Mg2BC2 (I4/mmm)
functional: optB88-vdW
E_f: 0.2 eV atom⁻¹

Ti5W (P-1)
functional: DFT-r2SCAN
D_calc: 6.945 g/cm³
nearest-neighbor distance averaged over all atoms: 2.659 Å
a-axis lattice constant: 2.848 Å
lattice parameter b: 5.421 Å
cell parameter along the c axis: 6.999 Å
mean bond length between the W site and its 8 nearest neighbours: 2.720 Å

SrCo2B2N (I4/mmm), under an applied pressure of 5 GPa
functional: PET-OMat-S (machine-learned potential)
remark: without LO-TO splitting
highest Γ-point phonon frequency: 1107 cm-1

Ba2ReH7 (Cm), -1.6% biaxial strain in the (001) plane
functional: DFT-r2SCAN
longest center-to-vertex distance in the Re coordination polyhedron: 1.787 Å
out-of-plane strain normal to (001): 1.230 %